DFT results

With HSE06+D3(BJ), we obtain for Ti3Sn2S5Se5 (P3m1) a V/N of 20.8 Å³ per atom.